DFT results

Bi<sub>2</sub>S<sub>6</sub>O<sub>21</sub> (P-1) by r²SCAN -> elastic constant (C44) 25.2 GPa, elastic constant (C55) 17.6 GPa, elastic constant (C66) 16.8 GPa, elastic constant (C14) -1.2 GPa, elastic constant (C15) -7.2 GPa, elastic constant (C16) 2.0 GPa
CrMn<sub>2</sub>CuN (P-4m2) by r²SCAN -> elastic constant (C11) 253 GPa, elastic constant (C12) 65.3 GPa, elastic constant (C13) 59.9 GPa, elastic constant (C33) 292 GPa, elastic constant (C44) 71.8 GPa, elastic constant (C66) 72.0 GPa
ScCo<sub>2</sub>NiC (P4/mmm) by r²SCAN -> elastic constant (C11) 379 GPa, elastic constant (C12) 91.1 GPa, elastic constant (C13) 98.4 GPa, elastic constant (C33) 362 GPa, elastic constant (C44) 68.3 GPa, elastic constant (C66) 63.0 GPa
CaIrSn<sub>2</sub> (Cmcm) by r²SCAN -> elastic constant (C44) 46.7 GPa, elastic constant (C55) 76.6 GPa, elastic constant (C66) 40.4 GPa
laurionite-type Pb(OH)I by r²SCAN -> elastic constant (C44) 10.5 GPa, elastic constant (C55) 10.5 GPa, elastic constant (C66) 9.7 GPa
Co3Ni5 (P2/m) by r²SCAN -> elastic constant (C46) -19.5 GPa
LuOsB<sub>2</sub> (Pnma) by r²SCAN -> elastic constant (C44) 183 GPa, elastic constant (C55) 165 GPa, elastic constant (C66) 104 GPa
Zr<sub>6</sub>GeP<sub>2</sub> (P-62m) by r²SCAN -> elastic constant (C11) 242 GPa, elastic constant (C12) 99.4 GPa, elastic constant (C13) 85.6 GPa, elastic constant (C33) 224 GPa, elastic constant (C44) 86.7 GPa
Y2TeS2 (P-3m1) by r2SCAN+rVV10 -> elastic constant (C11) 97.5 GPa, elastic constant (C12) 59.5 GPa, elastic constant (C13) 49.1 GPa, elastic constant (C33) 98.7 GPa, elastic constant (C44) 41.3 GPa, elastic constant (C14) 9.9 GPa
B2 GdZn by r²SCAN -> elastic constant (C11) 88.8 GPa, elastic constant (C12) 48.0 GPa, elastic constant (C44) 43.9 GPa
In<sub>2</sub>GaBi (P4/mmm) by r2SCAN+rVV10 (remark: elastically unstable) -> elastic constant (C11) 41.4 GPa, elastic constant (C12) 51.9 GPa, elastic constant (C13) 45.3 GPa, elastic constant (C33) 52.2 GPa, elastic constant (C44) 4.1 GPa, elastic constant (C66) 14.7 GPa
Sc<sub>2</sub>TiTe<sub>4</sub> (C2/m) by r2SCAN+rVV10 -> elastic constant (C46) 1.1 GPa
Sc4GeTe3 (Cmmm) by r²SCAN -> elastic constant (C11) 121 GPa, elastic constant (C12) 28.6 GPa, elastic constant (C13) 57.7 GPa, elastic constant (C22) 149 GPa, elastic constant (C23) 26.4 GPa, elastic constant (C33) 126 GPa
MgZrS<sub>3</sub> (P2<sub>1</sub>/m) by r²SCAN -> elastic constant (C46) -1.4 GPa
Mg<sub>3</sub>Rh<sub>3</sub>Si<sub>8</sub> (F-43m) by r²SCAN -> elastic constant (C11) 208 GPa, elastic constant (C12) 83.5 GPa, elastic constant (C44) 46.7 GPa
NaBi(SeO<sub>4</sub>)<sub>2</sub> (C2/m) by r²SCAN -> elastic constant (C11) 31.8 GPa, elastic constant (C12) 13.2 GPa, elastic constant (C13) 13.6 GPa, elastic constant (C22) 93.4 GPa, elastic constant (C23) 27.0 GPa, elastic constant (C33) 40.0 GPa